a fit to the RPA's screening (on r2SCAN's bands) gives rhombohedral Ho<sub>3</sub>ScO<sub>6</sub> in #148 an inverse range of the screening of 1.39 Å⁻¹.
a fit to the RPA's screening (on r2SCAN's bands) gives sulvanite Cu<sub>3</sub>NbS<sub>4</sub> in #215 an inverse range of the screening of 1.28 Å⁻¹.
a fit to the RPA's screening (on r2SCAN's bands) gives Ga2SnTe in I-42d an inverse range of the screening of 1.13 Å⁻¹.
a fit to the RPA's screening (on r2SCAN's bands) gives Ba2La2Se5 in Cmce an inverse range of the screening of 1.23 Å⁻¹.